| formula | system | functional | remark | result |
|---|---|---|---|---|
| Cl at the asymmetric 52.2° grain boundary (3 -4 0)/(2 -11 10) (Σ75) in fcc Cu | lowest arrangement found, 8.34 solute atoms per nm² | PBEsol + Landauer transport | the same calculation in r2SCAN missed its lab check on pure metals' clean boundaries; the solute changed the boundary's structure | segregation-induced change in GB specific resistance 1.326 fΩ m²; AR 1.52 fΩ m²; average electron reflection coefficient 64.0 %; Landauer conductance per unit area 0.4207 ×10¹⁵ S/m² |
| H at the Σ5 (310)[001] symmetric tilt grain boundary in bcc Mo | interstitial, 3.19 solute atoms per nm² | LAK + Landauer transport | the same calculation in r2SCAN missed its lab check on pure metals' clean boundaries | segregation-induced change in GB specific resistance 0.053 fΩ m²; AR 0.756 fΩ m²; average electron reflection coefficient 47.3 %; Landauer conductance per unit area 0.6249 ×10¹⁵ S/m² |
| fcc Rh Σ5 (310)[001] symmetric tilt grain boundary with P segregant | interstitial dopant, areal concentration 1.09×10¹⁸ m⁻² | PBEsol + Landauer transport | the same calculation in r2SCAN missed its lab check on pure metals' clean boundaries; may not be converged | segregation-induced change in GB specific resistance -0.029 fΩ m²; AR 0.514 fΩ m²; average electron reflection coefficient 54.7 %; Landauer conductance per unit area 1.064 ×10¹⁵ S/m² |
| Si substituting for Ti at the asymmetric 82° grain boundary (-1 3 -2)/(-1 0 1) in C54 TiSi2 | lowest arrangement found, 9.93 antisite atoms per nm², with a the shortest axis and c the longest | r²SCAN + Landauer transport | this method missed its lab check on pure metals' clean boundaries; includes any change in the boundary's own structure; a lower structure may exist | segregation-induced change in GB specific resistance 1.39 fΩ m² |
| CsCl-type RuAl Σ3 (112)[1-10] symmetric tilt boundary with interstitial H | solute coverage 1.15 atoms/nm² | LAK + Landauer transport | the same calculation in r2SCAN missed its lab check on pure metals' clean boundaries | segregation-induced change in GB specific resistance -0.025 fΩ m²; AR 0.673 fΩ m²; average electron reflection coefficient 47.8 %; Landauer conductance per unit area 0.7109 ×10¹⁵ S/m² |
| Mo at the symmetric (10-12)[1-210] tilt GB in Ru (hcp) | on Ru sites, solute coverage 5.84 atoms/nm² | r²SCAN + Landauer transport | this method missed its lab check on pure metals' clean boundaries; may not be converged | segregation-induced change in GB specific resistance -0.008 fΩ m²; AR 0.536 fΩ m²; average electron reflection coefficient 48.2 %; Landauer conductance per unit area 0.9006 ×10¹⁵ S/m² |
| interstitial O at the (211) twin boundary in θ-CuAl2 | solute coverage 1.36 atoms/nm² | PBEsol + Landauer transport | the same calculation in r2SCAN missed its lab check on pure metals' clean boundaries; may include another fault beside the boundary; may not be converged | segregation-induced change in GB specific resistance 0.055 fΩ m²; AR 0.922 fΩ m²; average electron reflection coefficient 47.6 %; Landauer conductance per unit area 0.5167 ×10¹⁵ S/m² |
| Mg substituting for Mo at the (112)[1-10] symmetric tilt grain boundary in C11b MoSi2 | 2.44 solute atoms per nm² | LAK + Landauer transport | the same calculation in r2SCAN missed its lab check on pure metals' clean boundaries; may not be converged; sensitive to the cell, as the crystal has few channels | segregation-induced change in GB specific resistance -3.9 fΩ m²; AR 12.5 fΩ m²; average electron reflection coefficient 59.3 %; Landauer conductance per unit area 0.04743 ×10¹⁵ S/m² |
| Zn at the Σ11 STGB (boundary plane (113), tilt axis [1-10]) in fcc Ir | on Ir sites, solute coverage 1.17 atoms/nm² | LAK + Landauer transport | the same calculation in r2SCAN missed its lab check on pure metals' clean boundaries; may not be converged | segregation-induced change in GB specific resistance 0.076 fΩ m²; AR 0.375 fΩ m²; average electron reflection coefficient 42.9 %; Landauer conductance per unit area 1.145 ×10¹⁵ S/m² |
| substitutional Cl (Si site) at the (110) twin boundary of NiSi in the MnP structure | solute coverage 1.47 atoms/nm² | LAK + Landauer transport | the same calculation in r2SCAN missed its lab check on pure metals' clean boundaries; may not be converged | segregation-induced change in GB specific resistance 0.48 fΩ m²; AR 1.67 fΩ m²; average electron reflection coefficient 49.9 %; Landauer conductance per unit area 0.2998 ×10¹⁵ S/m² |
| interstitial H at the Σ3 (112)[1-10] symmetric tilt grain boundary in fluorite CoSi2 | solute coverage 2.89 atoms/nm² | PBEsol + Landauer transport | the same calculation in r2SCAN missed its lab check on pure metals' clean boundaries; the solute changed the boundary's structure; may not be converged | segregation-induced change in GB specific resistance -0.56 fΩ m²; AR 1.05 fΩ m²; average electron reflection coefficient 46.1 %; Landauer conductance per unit area 0.4410 ×10¹⁵ S/m² |
| interstitial boron impurity at a Σ5 [001](210) symmetric tilt boundary in NiAl (CsCl structure) | solute coverage 5.45 atoms/nm² | r²SCAN + Landauer transport | this method missed its lab check on pure metals' clean boundaries; the solute changed the boundary's structure; may not be converged | segregation-induced change in GB specific resistance 0.196 fΩ m²; AR 1.01 fΩ m²; average electron reflection coefficient 50.7 %; Landauer conductance per unit area 0.5010 ×10¹⁵ S/m² |